triclinic Nd3PbSb4Se4S8 (P1, no. 1); r2SCAN+rVV10 (remark: 4f moments left out); magnetic moment 0.00 μB per atom
rhombohedral Ti2Sc2ON2 (R-3m, no. 166); DFT (r2SCAN); magnetic moment 0.00 μB per atom